Calculated properties

RbLiGeF6 in P312, (11-20) surface, 5.2 Å film | LDA | valence band maximum below the vacuum level 9.3 eV
AgBSe₂ in P1̄, #2, sheet, 2-layer slab | r²SCAN+D3(BJ) | valence band maximum below the vacuum level 5.7 eV
K₂VBr₆ (111) in Fm3̄m, #225, film thickness 11.7 Å | HSE06 | valence band maximum below the vacuum level 6.9 eV
BaOsF₆ (112̄0) in R3̄, #148, film thickness 3.7 Å | r2SCAN | valence band maximum below the vacuum level 5.3 eV
NaLiZnTe₂ (112̄0) in P3m1, #156, film thickness 13.3 Å | r2SCAN | valence band maximum below the vacuum level 5.1 eV
BaRhO₆I (112̄0) in P312, #149, film thickness 5.2 Å | HSE06 | valence band maximum below the vacuum level 6.6 eV
CaBiS₂Br (100) in C2/m, #12, film thickness 13.2 Å | r2SCAN | valence band maximum below the vacuum level 5.8 eV
CdAs2 in Pna21, (100) surface, 10.3 Å film | HISS | valence band maximum below the vacuum level 5.1 eV